Simulation summary

IrPt8 (I4/mmm) was studied in DFT-r2SCAN, where its A_U equals 0.21.
Within DFT-r2SCAN, tetragonal Pt3TaCa2Ge4 (P-4m2, tetragonal) is found to have an A_U of 0.33.
Within DFT-r2SCAN, tetragonal In2Pd6B (P4/mmm, tetragonal) is found to have an A_U of 1.9.
tetragonal Ga2Co2Y (I4/mmm, tetragonal) was studied in DFT-r2SCAN, where its A_U equals 0.30.
PdTe4 (Pmna) was studied in r²SCAN+rVV10, where its A_U equals 8.5.
Within DFT-r2SCAN, tetragonal MnW4Nb5 (P4/mmm, tetragonal) is found to have an A_U of 0.63.
orthorhombic CoFe2Si (Pmmm, orthorhombic) was studied in DFT-r2SCAN, where its A_U equals 3.9.
Within DFT-r2SCAN, tetragonal FeNbTi2 (P4/mmm, tetragonal) is found to have an A_U of 0.71.
Within DFT-r2SCAN, Rh4Cu3 (I4/mmm) is found to have an A_U of 1.2.
Within DFT-r2SCAN, tetragonal RhNiLaAsP (P4/nmm, tetragonal) is found to have an A_U of 0.47.
orthorhombic SnPtRuMg (Pmmm, orthorhombic) was studied in DFT-r2SCAN, where its A_U equals 1.1.
Within DFT-r2SCAN, rhombohedral NiAgSe2 (R-3m, rhombohedral) is found to have an A_U of 0.95.
tetragonal Ga2Fe4Mn2C (P4/mmm, tetragonal) was studied in DFT-r2SCAN, where its A_U equals 1.2.
tetragonal ZnZr2Mg2 (I4/mmm, tetragonal) was studied in DFT-r2SCAN, where its A_U equals 1.5.
tetragonal SnGa3Pt4Ba2 (P-4m2, tetragonal) was studied in DFT-r2SCAN, where its A_U equals 1.9.
Within DFT-r2SCAN, orthorhombic yttrium metaborate (Ibam, orthorhombic) is found to have an A_U of 1.8.
Within DFT-r2SCAN, tetragonal FeWV2 (P4/mmm, tetragonal) is found to have an A_U of 0.60.
cubic GaV6As (Pm-3, cubic) was studied in DFT-r2SCAN, where its A_U equals 0.28.
orthorhombic CuPd4Mo (Pmmm, orthorhombic) was studied in DFT-r2SCAN, where its A_U equals 8.2.
Within DFT-r2SCAN, Ca11Re4O24 (I41) is found to have an A_U of 0.50.
HfTiNi4 (F-43m) was studied in DFT-r2SCAN, where its A_U equals 0.03.
triclinic V2Te3 (P-1, triclinic) was studied in DFT-r2SCAN, where its A_U equals 0.28.
tetragonal Zn2ScLa (P4/mmm, tetragonal) was studied in DFT-r2SCAN, where its A_U equals 2.3.
Within DFT-r2SCAN, tetragonal Al2VNb (P4/mmm, tetragonal) is found to have an A_U of 7.1.